{"compound": "antiperovskite Sc₃InN", "space_group": "Pm3̄m", "system": "under uniaxial strain of -2.4% in the [110] direction", "method": "HISS", "lowest optical phonon frequency at Γ (imaginary shown as negative) [cm⁻¹]": 158.4}